Simulation summary

| formula | space group | case | functional | remark | average DOS within approximately ±0.2 eV of the Fermi level [states/eV per atom] |
|---|---|---|---|---|---|
| GaSnBi | - | (110) film, about 12 Å thick, with Zn for the outermost Ga | DFT-HSE06 | doubtful | 0.485 |
| Sr2Ni2Sn2N | C2/m | (010) surface, 4.2 Å film | r2SCAN+rVV10 | - | 0.639 |
| tetragonal LaIr2GeP | P4/nmm | - | MS0 | - | 0.451 |
| monoclinic Pt2Pd5(0 0 1) | C2/m | 12.2 Å thick | BEEF-vdW | - | 1.962 |
| tetragonal ScSbSe(1 1 0) | P4/nmm | 10.7 Å thick | DFT (LDA) | - | 0.470 |
| Pd2Zn5 | - | (100) film, about 13 Å thick, with Hg for the outermost Zn | GAM | - | 0.351 |
| MnP-type WP(1 1 0) | - | 8.4 Å thick | DFT-r2SCAN | - | 0.537 |
| rhombohedral Pt2AgB(11-20) | R3m | 6.0 Å thick | DFT-HSE06 | doubtful | 0.196 |